Relaxed structures from a DFT study of these cases:
- C on O's site with added H near the interface of amorphous Al2O3 on amorphous InGaZnO4
- C on O's site near the interface of amorphous Al2O3 on amorphous InGaZnO4

They can include metastable forms and reference structures, such as a clean host or a free molecule. Learned potentials proposed many of the starting structures, and made any amorphous part.

A periodic cell (Al52CGa20HIn20O157Zn20, charge +1), relaxed in r2SCAN:
271
Lattice="11 0 0 0 11 0 0 0 25.6374" pbc="T T T"
Ga 8.223 3.718 0.348
O 7.538 9.473 0.27
O 0.253 9.934 0.276
In 2.525 3.931 0.463
Zn 6.854 0.253 0.613
Zn 3.564 0.487 0.651
O 5.695 7.148 0.693
In 3.537 7.469 1.042
Ga 5.644 5.263 1.14
In 10.913 6.146 1.13
O 1.349 7.713 1.113
In 9.39 9.076 1.084
O 5.84 3.197 1.226
O 8.96 5.261 1.158
O 3.785 5.366 1.316
O 3.352 9.679 1.436
O 3.116 2.206 1.585
O 8.957 2.61 1.669
Zn 10.845 2.911 1.651
O 0.375 1.013 1.767
Zn 1.494 9.647 1.85
O 5.579 0.262 2.147
O 0.881 4.445 2.157
Ga 5.568 2.037 2.585
O 9.649 7.49 2.558
O 8.816 10.535 2.554
O 6.378 5.477 2.936
Zn 8.476 5.726 3.023
Ga 10.401 0.28 3.117
O 4.343 7.689 3.079
Ga 2.739 1.974 3.348
In 4.348 9.85 3.298
Zn 8.595 2.708 3.542
O 0.403 9.692 3.494
O 1.155 6.745 3.643
O 2.722 0.197 3.714
O 6.936 1.795 3.868
Ga 1.397 4.899 3.872
O 4.447 2.597 3.981
Ga 10.788 7.945 3.952
Zn 5.064 4.532 4.125
In 6.097 7.282 4.249
O 9.311 4.303 4.331
Zn 2.934 7.15 4.274
In 7.557 10.782 4.285
O 1.615 2.978 4.38
O 6.073 9.381 4.406
O 10.009 1.411 4.52
O 3.239 5.184 4.52
O 7.986 6.774 4.992
Zn 1.656 10.198 4.993
O 3.072 8.885 5.17
H 4.169 0.268 5.315
Zn 10.843 3.119 5.468
Ga 5.852 2.064 5.633
O 6.252 3.923 5.585
O 8.884 9.936 5.643
O 0.8 4.924 5.755
O 10.786 8.049 5.757
In 8.255 4.879 6.017
O 5.134 6.692 6.081
O 7.333 1.034 6.248
In 2.666 3.977 6.188
C 4.329 0.712 6.295
In 9.74 0.579 6.593
In 8.831 8.098 6.662
O 0.85 10.757 6.688
Zn 0.389 6.489 6.76
In 4.021 8.227 6.867
Zn 2.49 1.059 7.015
O 9.754 2.682 7.096
O 1.46 2.631 7.196
O 4.741 10.553 7.162
Zn 5.652 5.262 7.376
O 9.505 6.147 7.368
O 4.158 3.976 7.569
O 1.869 7.614 7.577
O 7.166 8.665 7.822
Ga 0.872 9.228 7.774
In 6.816 10.731 7.806
O 7.421 4.457 7.896
O 8.715 0.398 8.486
O 10.209 8.83 8.454
In 8.112 2.561 8.551
O 6.124 1.836 8.715
Ga 4.467 2.606 8.725
In 0.26 3.105 8.832
O 4.304 8.446 8.892
O 3.387 1.103 9.049
Zn 8.617 5.532 9.042
Ga 4.064 10.309 9.05
O 5.756 6.104 9.219
O 2.08 9.776 9.178
O 0.133 1.169 9.589
Zn 2.282 7.696 9.566
O 9.473 3.858 9.69
In 6.345 8.1 9.663
O 5.828 10.358 9.814
O 1.685 4.042 10.013
Zn 1.786 0.43 10.139
Ga 9.992 7.962 10.082
O 8.32 7.075 10.228
O 4.443 3.503 10.379
O 0.512 7.015 10.406
In 9.548 0.247 10.49
Ga 4.698 5.342 10.478
Zn 6.199 1.178 10.625
O 8.043 1.712 10.682
O 3.238 6.537 10.759
Ga 2.782 3.118 11.229
O 9.777 9.371 11.307
In 1.174 5.45 11.645
O 2.224 1.451 11.691
In 9.191 3.064 11.749
O 3.359 9.41 11.842
Zn 7.546 6.391 12.025
Ga 4.225 7.583 12.017
O 5.894 8.522 11.986
O 5.452 5.977 12.082
O 5.223 1.243 12.243
O 0.017 3.709 12.294
O 2.826 4.359 12.55
O 8.122 4.663 12.462
Zn 4.953 10.363 12.452
O 10.124 1.043 12.552
Ga 0.933 1.289 12.986
Ga 9.804 8.963 13.123
O 8.293 7.821 13.246
Ga 2.264 9.141 13.335
Zn 4.349 4.934 13.497
O 3.241 7.384 13.524
O 0.534 8.307 13.452
Ga 5.95 2.053 13.691
O 7.812 2.223 13.749
O 0.512 5.679 13.663
Ga 6.678 8.492 13.811
O 1.509 10.788 13.885
O 5.876 3.856 14.01
Al 0.062 4.042 14.109
Al 7.732 4.12 14.094
O 6.229 10.246 14.084
O 0.883 2.472 14.342
O 9.494 10.007 14.593
Al 0.61 7.029 14.701
In 9.306 1.119 14.79
O 9.414 3.837 14.855
O 7.443 5.642 15.056
O 3.1 9.282 15.102
O 5.708 7.661 15.238
Al 3.63 7.557 15.342
O 5.318 1.5 15.379
O 4.117 5.741 15.364
Al 1.93 10.489 15.638
O 10.177 7.303 15.665
Al 6.167 10.977 15.697
O 3.056 3.437 15.798
O 1.963 6.814 15.758
Al 5.814 5.758 15.861
O 0.662 4.299 16.025
Al 1.386 2.549 16.08
Al 2.44 5.084 16.087
Al 8.606 6.554 16.092
Al 9.802 9.052 16.102
O 7.818 0.347 16.227
O 2.243 1.041 16.303
O 8.145 8.325 16.343
Al 4.58 2.807 16.41
O 0.457 9.725 16.364
O 10.503 1.907 16.48
Al 9.777 3.602 16.68
O 5.726 4.154 16.782
O 5.499 9.799 16.809
Al 6.488 8.28 16.955
O 8.047 2.84 17.242
O 8.902 5.178 17.201
O 3.939 7.703 17.3
O 6.648 6.452 17.375
Al 7.257 4.351 17.643
O 2.709 10.209 17.7
Al 7.876 1.185 17.786
O 4.274 1.987 17.926
O 2.495 5.238 17.857
Al 4.162 9.35 17.863
O 1.514 2.623 18.049
Al 2.617 1.098 18.146
Al 0.97 9.63 18.077
Al 2.704 6.908 18.335
O 10.298 3.551 18.496
O 10.153 9.139 18.522
O 6.456 0.573 18.644
O 1.348 7.991 18.554
Al 10.861 1.825 18.652
Al 1.135 4.338 18.664
O 6.72 8.547 18.728
O 0.845 0.246 18.831
O 9.297 0.851 18.766
O 0.1 5.786 18.888
Al 9.435 5.091 19.215
Al 7.184 6.833 19.166
O 7.448 4.788 19.342
O 8.924 6.882 19.319
Al 10.677 7.48 19.268
Al 5.095 1.562 19.472
O 4.521 9.383 19.642
Al 9.45 10.331 19.654
Al 6.35 10.014 19.804
O 3.313 0.936 19.883
O 3.43 6.769 19.943
O 0.419 1.951 20.447
O 5.974 2.845 20.447
O 1.848 4.269 20.358
O 5.927 6.43 20.36
O 7.965 10.206 20.513
Al 0.942 0.232 20.723
Al 4.812 7.798 20.747
Al 6.129 4.664 20.804
O 5.54 0.398 20.879
O 9.742 4.753 20.941
O 2.04 9.792 20.851
Al 3.723 10.519 20.939
O 0.082 7.518 20.999
Al 2.92 5.508 21.063
O 10.417 10.392 21.083
Al 1.265 3.023 21.493
O 6.163 8.822 21.47
O 4.351 4.609 21.63
Al 6.577 1.7 21.819
Al 0.022 5.821 21.815
Al 1.637 8.205 21.784
O 3.582 8.248 22.013
Al 7.567 9.642 22.139
O 8.252 2.362 22.249
O 1.786 6.301 22.159
O 7.169 4.881 22.316
Al 8.855 4.217 22.396
O 0.969 0.509 22.534
O 2.666 2.488 22.51
O 0.371 3.978 22.645
O 3.829 10.947 22.747
Al 4.12 3.407 22.914
Al 10.578 10.271 22.877
O 6.958 0.124 23.006
O 9.026 9.096 22.996
O 5.601 2.463 23.114
O 9.759 5.965 23.099
Al 2.442 0.881 23.314
O 0.733 8.893 23.284
O 5.003 6.434 23.627
Al 4.117 7.9 23.635
Al 6.555 5.752 23.745
Al 5.317 10.813 23.711
Al 9.238 7.484 23.77
Al 8.676 1.74 23.873
O 9.971 0.547 24.197
O 9.263 3.558 24.231
O 7.553 7.162 24.227
Al 0.045 3.944 24.34
O 5.331 9.117 24.268
O 4.035 3.503 24.682
O 2.779 8.009 24.734
O 2.114 0.563 24.975
Al 5.68 2.667 25.015
Al 1.017 8.413 25.017
O 6.649 4.587 25.129
O 5.153 0.838 25.152
O 7.465 1.951 25.178
O 0.962 5.159 25.198
O 10.223 7.685 25.237
Al 6.524 8.211 25.236
O 0.523 2.598 25.377
Al 0.415 0.761 25.526

A periodic cell (Al52CGa20HIn20O157Zn20, charge +3), relaxed in r2SCAN:
271
Lattice="11 0 0 0 11 0 0 0 25.6374" pbc="T T T"
O 7.563 9.464 0.25
O 0.29 9.914 0.248
Ga 8.257 3.717 0.329
Zn 6.921 0.258 0.522
In 2.563 3.917 0.472
Zn 3.533 0.491 0.582
O 5.692 7.195 0.701
In 3.551 7.457 1.048
In 9.432 9.042 0.995
Ga 5.684 5.298 1.086
O 1.374 7.697 1.143
O 5.908 3.157 1.222
O 9 5.251 1.172
In 10.951 6.117 1.153
O 3.831 5.344 1.336
O 3.37 9.75 1.476
O 3.118 2.158 1.57
O 9.009 2.583 1.625
Zn 10.904 2.885 1.619
O 0.47 0.988 1.749
Zn 1.5 9.621 1.822
O 0.937 4.402 2.207
O 5.872 0.194 2.263
O 8.959 10.514 2.443
O 9.696 7.52 2.543
Ga 5.712 2.008 2.593
O 6.399 5.536 2.867
Zn 8.461 5.821 2.977
Ga 10.493 0.273 3.096
O 4.266 7.681 3.098
Ga 2.834 1.958 3.341
In 4.356 9.833 3.317
Zn 8.688 2.743 3.481
O 0.509 9.71 3.542
O 1.107 6.685 3.763
O 7.078 1.781 3.945
O 4.537 2.65 3.878
Zn 5.018 4.573 3.945
Ga 1.441 4.845 3.926
In 7.498 10.658 3.903
O 2.934 0.245 3.966
Ga 10.813 7.979 3.951
O 9.405 4.322 4.317
Zn 2.897 7.132 4.314
In 6.023 7.245 4.279
O 6.048 9.327 4.403
O 10.063 1.423 4.462
O 1.696 2.876 4.46
O 3.24 5.146 4.551
O 7.984 6.834 4.903
Zn 1.728 10.22 5.083
Zn 10.796 3.144 5.341
O 3.047 8.825 5.299
O 6.394 4.131 5.356
Ga 6.168 2.307 5.6
O 8.645 10.059 5.562
O 10.727 8.084 5.777
H 3.656 1.174 5.87
O 0.895 4.782 5.869
In 8.291 4.969 5.946
C 4.718 0.966 6.103
O 5.079 6.64 6.103
In 2.746 3.76 6.186
In 9.648 0.619 6.486
O 7.537 1.523 6.61
In 8.732 8.164 6.561
Zn 0.31 6.398 6.68
O 0.742 10.627 6.724
O 4.901 10.906 6.719
In 3.805 7.974 6.994
O 10.159 2.599 7.118
O 4.526 3.505 7.195
Zn 5.678 5.106 7.24
O 9.447 6.164 7.302
O 1.749 7.453 7.625
O 7.016 8.724 7.62
O 2.182 2.541 7.8
O 7.471 4.398 7.822
Ga 0.657 9.028 7.751
In 6.819 10.8 7.863
Zn 1.734 0.669 8.022
O 9.977 8.699 8.403
O 8.803 0.311 8.452
In 8.058 2.505 8.516
Ga 4.226 2.37 8.66
O 5.99 1.693 8.828
In 0.319 3.112 8.845
O 4.252 8.484 8.902
Zn 8.674 5.449 8.991
O 5.596 6.039 9.007
O 3.431 0.655 9.152
O 1.634 9.548 9.32
In 6.348 7.972 9.422
O 0.384 1.078 9.518
O 9.472 3.78 9.673
Zn 2.031 7.604 9.664
Ga 4.113 10.057 9.812
O 6.006 10.163 9.896
O 1.544 4.197 10.077
Ga 9.841 7.939 10.084
O 4.237 3.475 10.191
O 8.184 6.998 10.162
Ga 4.619 5.284 10.326
In 9.654 0.22 10.379
O 0.302 6.914 10.428
Zn 1.827 0.09 10.554
O 8.072 1.661 10.598
Zn 6.24 1.101 10.678
O 3.252 6.565 10.709
Ga 2.668 3.215 11.199
O 9.687 9.349 11.275
O 3.314 9.786 11.588
O 2.215 1.557 11.719
In 0.971 5.434 11.73
In 9.16 2.981 11.765
O 5.474 5.808 11.944
Zn 7.569 6.373 12.031
Ga 4.329 7.317 12.056
O 5.741 8.493 12.22
O 10.165 0.968 12.339
O 5.281 1.187 12.289
O 0.007 3.599 12.401
O 8.206 4.666 12.486
O 2.757 4.426 12.558
Zn 4.991 10.328 12.66
Ga 0.868 1.384 12.943
Ga 9.776 9.028 13.113
O 8.287 7.838 13.229
Ga 2.255 9.204 13.24
O 3.182 7.54 13.403
O 0.523 8.354 13.394
Zn 4.341 4.712 13.51
Ga 6.065 1.974 13.72
O 7.927 2.2 13.728
O 0.261 5.715 13.667
O 1.541 10.846 13.782
Ga 6.712 8.496 13.912
O 5.933 3.789 13.968
Al 7.744 4.146 14.108
Al 10.968 4.043 14.203
O 6.321 10.274 14.178
O 0.546 2.307 14.46
O 9.501 10.044 14.618
Al 0.554 7.083 14.664
In 9.388 1.141 14.896
O 9.342 3.866 14.978
O 7.407 5.692 15.033
O 3.136 9.358 15.014
O 4.108 5.777 15.235
Al 3.612 7.616 15.293
O 5.666 7.686 15.276
O 5.38 1.511 15.411
O 1.963 6.84 15.634
Al 1.942 10.546 15.556
O 3.068 3.446 15.709
O 10.178 7.357 15.704
Al 6.225 0 15.79
O 0.726 4.325 15.917
Al 5.778 5.819 15.852
Al 2.448 5.112 16.013
Al 1.354 2.579 16.106
Al 8.608 6.578 16.066
Al 9.794 9.096 16.186
O 7.875 0.385 16.305
O 2.229 1.081 16.272
O 8.101 8.337 16.301
O 0.492 9.771 16.298
Al 4.579 2.824 16.389
O 10.456 1.956 16.641
O 5.683 4.207 16.743
Al 9.635 3.598 16.784
O 5.506 9.808 16.839
Al 6.475 8.284 16.987
O 8.856 5.228 17.224
O 7.963 2.902 17.331
O 3.889 7.735 17.259
O 6.6 6.457 17.404
Al 7.177 4.449 17.671
O 2.728 10.261 17.676
O 2.477 5.279 17.788
Al 7.862 1.237 17.858
O 4.267 2.03 17.914
Al 4.152 9.368 17.865
O 1.522 2.674 18.029
Al 0.995 9.684 18.009
Al 2.619 1.133 18.129
Al 2.679 6.936 18.321
O 10.11 9.186 18.383
O 10.292 3.61 18.521
O 1.335 8.047 18.517
O 6.428 0.59 18.644
Al 10.847 1.861 18.64
Al 1.138 4.383 18.651
O 6.72 8.56 18.746
O 0.84 0.274 18.796
O 9.279 0.906 18.831
O 0.102 5.835 18.847
Al 9.435 5.147 19.216
Al 7.181 6.859 19.207
Al 10.679 7.522 19.231
O 8.927 6.937 19.328
O 7.431 4.853 19.37
Al 5.083 1.598 19.469
O 4.517 9.402 19.64
Al 9.444 10.343 19.619
Al 6.343 10.034 19.811
O 3.312 0.97 19.868
O 3.413 6.792 19.924
O 1.851 4.304 20.34
O 0.435 1.969 20.423
O 5.973 2.874 20.445
O 5.912 6.462 20.394
O 7.971 10.213 20.5
Al 0.946 0.243 20.686
Al 4.801 7.829 20.745
Al 6.125 4.691 20.821
O 2.063 9.815 20.837
O 5.539 0.427 20.878
O 9.755 4.788 20.927
Al 3.732 10.559 20.922
O 0.103 7.541 20.961
O 10.44 10.358 21.031
Al 2.925 5.534 21.064
Al 1.272 3.046 21.469
O 6.152 8.857 21.473
O 4.351 4.632 21.649
Al 6.589 1.722 21.809
Al 0.031 5.849 21.793
Al 1.651 8.222 21.759
O 3.578 8.235 22.02
Al 7.577 9.655 22.129
O 8.268 2.383 22.234
O 1.784 6.316 22.159
O 7.182 4.89 22.322
Al 8.88 4.239 22.384
O 0.955 0.518 22.499
O 2.668 2.505 22.497
O 0.373 3.985 22.631
O 3.835 10.962 22.734
Al 10.592 10.262 22.837
Al 4.127 3.411 22.917
O 6.976 0.138 23
O 9.041 9.099 22.981
O 5.605 2.456 23.118
O 9.771 5.97 23.083
Al 2.433 0.888 23.268
O 0.753 8.895 23.265
Al 4.126 7.907 23.638
Al 6.574 5.765 23.742
O 5.02 6.446 23.676
Al 9.254 7.485 23.75
Al 5.326 10.828 23.689
Al 8.705 1.746 23.844
O 9.985 0.537 24.184
O 9.286 3.567 24.231
O 7.574 7.169 24.231
Al 0.073 3.942 24.33
O 5.336 9.136 24.255
O 4.06 3.491 24.693
O 2.799 8.02 24.758
O 2.114 0.549 24.923
Al 5.701 2.652 25.015
Al 1.038 8.399 24.991
O 7.491 1.955 25.146
O 6.675 4.608 25.141
O 5.181 0.818 25.179
O 0.993 5.136 25.226
O 10.271 7.65 25.21
Al 6.525 8.223 25.213
O 0.545 2.583 25.359
Al 0.428 0.746 25.488

A periodic cell (Al52CGa20HIn20O157Zn20, charge +1), relaxed in r2SCAN:
271
Lattice="11 0 0 0 11 0 0 0 25.6374" pbc="T T T"
O 7.58 9.465 0.258
O 0.294 9.919 0.255
Ga 8.232 3.698 0.364
In 2.547 3.936 0.462
Zn 6.901 0.248 0.559
Zn 3.531 0.509 0.632
O 5.708 7.181 0.683
In 9.443 9.046 1.021
Ga 5.68 5.29 1.102
In 10.93 6.131 1.127
In 3.571 7.489 1.065
O 1.382 7.705 1.104
O 5.927 3.148 1.224
O 8.978 5.24 1.17
O 3.825 5.369 1.286
O 3.385 9.769 1.522
O 3.094 2.186 1.566
Zn 10.89 2.904 1.635
O 0.442 1.005 1.739
O 8.995 2.566 1.655
Zn 1.517 9.608 1.836
O 0.915 4.451 2.146
O 5.878 0.203 2.284
O 9.715 7.508 2.528
O 8.977 10.483 2.519
Ga 5.747 2.017 2.622
O 6.401 5.51 2.868
Zn 8.488 5.739 3.042
Ga 10.528 0.269 3.113
O 4.312 7.716 3.086
Ga 2.854 2.002 3.357
In 4.331 9.861 3.418
Zn 8.722 2.715 3.539
O 0.539 9.72 3.548
O 1.199 6.767 3.662
O 4.554 2.66 3.867
Ga 1.456 4.915 3.857
Ga 10.852 7.973 3.923
O 2.893 0.291 3.975
O 7.082 1.782 3.985
Zn 5.065 4.567 4.025
In 7.511 10.679 3.968
O 9.399 4.326 4.291
Zn 2.972 7.149 4.347
In 6.064 7.252 4.259
O 1.682 2.988 4.354
O 6.074 9.335 4.42
O 10.124 1.42 4.485
O 3.267 5.178 4.475
O 7.978 6.738 4.924
Zn 1.74 10.274 5.146
O 3.075 8.878 5.284
Zn 10.953 3.157 5.445
O 6.355 4.093 5.455
Ga 6.111 2.255 5.67
O 0.882 4.939 5.743
O 10.671 8.092 5.722
O 8.532 10.11 5.756
H 3.762 1.23 6.036
In 8.345 4.798 6.029
O 5.028 6.711 6.031
In 2.709 3.897 6.174
In 9.728 0.743 6.496
O 7.583 1.538 6.588
In 8.717 8.04 6.556
C 4.645 1.355 6.67
Zn 0.324 6.474 6.71
O 0.732 10.686 6.763
O 9.821 2.903 7.038
In 3.801 8.006 7.019
O 5.041 10.975 7.066
O 1.517 2.567 7.218
Zn 5.669 5.311 7.284
O 9.484 6.096 7.316
O 4.123 4.179 7.56
O 1.718 7.592 7.635
O 7.005 8.56 7.628
In 7.145 10.65 7.565
Ga 0.587 9.136 7.817
O 7.359 4.482 7.886
Zn 1.692 0.862 8.11
O 8.959 0.363 8.432
Ga 4.499 2.512 8.39
O 9.914 8.648 8.374
In 8.058 2.533 8.53
In 0.194 3.266 8.754
Ga 4.557 10.546 8.84
O 4.153 8.761 8.869
O 6.132 1.887 8.986
Zn 8.574 5.524 9.01
O 5.482 6.26 9.072
O 3.354 0.848 9.208
O 0.384 1.305 9.535
O 1.355 9.623 9.463
In 6.294 8.119 9.557
O 9.388 3.864 9.683
Zn 1.978 7.769 9.708
O 6.199 10.287 9.7
O 1.585 4.13 9.982
O 4.285 3.482 10.13
Ga 9.819 7.938 10.083
O 8.146 7.044 10.193
Ga 4.509 5.309 10.288
In 9.844 0.255 10.404
O 0.271 6.907 10.438
Zn 2.248 10.87 10.643
Zn 6.363 1.101 10.709
O 8.218 1.581 10.651
O 3.121 6.608 10.696
Ga 2.721 3.083 11.062
O 9.678 9.37 11.268
In 1.096 5.407 11.646
O 2.237 1.458 11.72
In 9.159 3.035 11.728
O 3.209 9.558 11.841
O 5.359 5.904 11.921
Zn 7.428 6.33 11.97
Ga 4.187 7.483 11.974
O 5.742 8.527 12.04
O 5.273 1.184 12.247
O 10.96 3.688 12.321
O 2.822 4.331 12.413
O 8.099 4.647 12.455
Zn 4.898 10.34 12.534
O 10.178 1.002 12.558
Ga 0.955 1.315 13.004
Ga 9.74 8.941 13.068
O 8.222 7.79 13.189
Zn 4.325 4.827 13.414
O 0.483 8.293 13.435
Ga 2.204 9.141 13.368
O 3.206 7.438 13.485
Ga 5.961 2.017 13.698
O 7.823 2.207 13.745
O 0.557 5.643 13.688
Ga 6.633 8.473 13.801
O 1.48 10.795 13.927
O 5.866 3.826 13.988
Al 0.035 4.029 14.121
Al 7.724 4.106 14.086
O 6.215 10.226 14.114
O 0.888 2.489 14.362
O 9.451 9.97 14.554
Al 0.593 7.019 14.688
In 9.324 1.082 14.759
O 9.396 3.85 14.867
O 7.412 5.623 15.05
O 3.082 9.274 15.114
O 5.677 7.643 15.241
O 4.091 5.722 15.29
Al 3.618 7.546 15.319
O 5.322 1.485 15.392
O 10.151 7.277 15.639
O 1.952 6.818 15.746
Al 1.915 10.481 15.667
Al 6.173 10.963 15.719
O 3.043 3.428 15.8
Al 5.778 5.74 15.84
Al 9.774 9.028 16.05
Al 1.375 2.545 16.094
O 0.645 4.292 16.059
Al 2.424 5.08 16.066
Al 8.585 6.53 16.08
O 7.831 0.329 16.227
O 2.235 1.038 16.317
O 8.126 8.3 16.337
Al 4.564 2.791 16.41
O 0.418 9.711 16.366
O 10.487 1.894 16.473
Al 9.759 3.589 16.681
O 5.699 4.147 16.772
O 5.491 9.784 16.819
Al 6.469 8.255 16.953
O 8.025 2.837 17.24
O 8.886 5.17 17.204
O 3.935 7.682 17.292
O 6.628 6.427 17.372
Al 7.234 4.352 17.631
O 2.685 10.187 17.69
Al 7.88 1.178 17.779
O 2.493 5.231 17.84
O 4.265 1.974 17.931
Al 4.142 9.332 17.854
O 1.505 2.612 18.058
Al 0.94 9.609 18.079
Al 2.605 1.085 18.151
Al 2.699 6.895 18.33
O 10.283 3.537 18.494
O 6.457 0.562 18.636
Al 1.128 4.334 18.643
O 1.342 7.974 18.553
O 10.152 9.122 18.56
Al 10.854 1.817 18.657
O 6.718 8.526 18.726
O 0.839 0.234 18.829
O 9.293 0.846 18.772
O 0.09 5.773 18.883
Al 9.427 5.074 19.209
Al 7.178 6.814 19.162
O 7.434 4.771 19.338
O 8.915 6.862 19.331
Al 10.667 7.464 19.274
Al 5.095 1.546 19.469
O 4.518 9.367 19.632
Al 9.447 10.326 19.66
Al 6.35 9.998 19.791
O 3.307 0.917 19.886
O 3.428 6.758 19.939
O 1.85 4.264 20.345
O 0.42 1.94 20.447
O 5.922 6.412 20.36
O 5.972 2.825 20.454
O 7.961 10.199 20.512
Al 0.945 0.218 20.715
Al 4.814 7.785 20.737
Al 6.131 4.647 20.797
O 2.042 9.775 20.847
O 5.539 0.378 20.872
O 9.745 4.731 20.934
Al 3.727 10.498 20.935
O 0.085 7.495 21.003
Al 2.928 5.493 21.059
O 10.416 10.387 21.087
Al 1.277 3.015 21.478
O 6.166 8.803 21.462
O 4.358 4.594 21.636
Al 6.585 1.677 21.814
Al 0.035 5.795 21.804
Al 1.645 8.186 21.772
O 3.591 8.24 22.011
Al 7.567 9.625 22.134
O 8.26 2.35 22.24
O 1.799 6.288 22.159
O 7.17 4.864 22.314
Al 8.858 4.206 22.388
O 0.975 0.496 22.525
O 2.677 2.48 22.499
O 0.392 3.973 22.635
O 3.84 10.936 22.747
Al 4.135 3.386 22.916
Al 10.59 10.256 22.871
O 6.965 0.11 22.999
O 9.035 9.082 22.99
O 5.603 2.418 23.122
O 9.768 5.939 23.088
Al 2.45 0.873 23.29
O 0.752 8.879 23.273
O 5.017 6.434 23.631
Al 4.143 7.906 23.631
Al 6.567 5.748 23.736
Al 9.258 7.464 23.748
Al 5.326 10.819 23.711
Al 8.708 1.74 23.859
O 9.986 0.531 24.194
O 9.276 3.55 24.223
O 7.575 7.15 24.222
Al 0.058 3.944 24.329
O 5.364 9.121 24.253
O 4.057 3.477 24.688
O 2.825 8.048 24.753
O 2.123 0.554 24.946
Al 5.699 2.644 25.024
Al 1.053 8.4 24.998
O 6.66 4.588 25.129
O 5.174 0.808 25.195
O 7.49 1.936 25.155
O 0.98 5.155 25.189
O 10.264 7.657 25.207
Al 6.552 8.216 25.22
O 0.533 2.591 25.358
Al 0.433 0.755 25.506
